Simulation summary

Calculations on Sc3Ir5Si2 (P4/mbm) with DFT-r2SCAN yield a L* value of 76, a CIELAB a* of 9, a b* value of 5 and a CIELAB chroma C* of 10.
Calculations on Ca3Ru (Cmcm) with r2SCAN+rVV10 yield a L* value of 81, a CIELAB a* of 1, a b* value of 4 and a CIELAB chroma C* of 4.
With DFT-r2SCAN, we obtain for NiAg2Zn5 (#139) a L* value of 81, a CIELAB a* of 0.00, a b* value of -2 and a CIELAB chroma C* of 2.
Calculations on ScHf2Te4 (#12) with r2SCAN+rVV10 yield a L* value of 63, a CIELAB a* of -3, a b* value of -2 and a CIELAB chroma C* of 4.